monoclinic Li₇Mn₂₀O₄₀ (Cm); r2SCANh; calculated smallest valence-to-conduction band separation at the same k-point: 1.66 eV; crystal density: 4.35 g/cm3; energy relative to competing phases: 32 meV/atom
orthorhombic La₉Ni₅O₁₉ (Fmm2); r2SCAN+U; calculated smallest valence-to-conduction band separation at the same k-point: 0.72 eV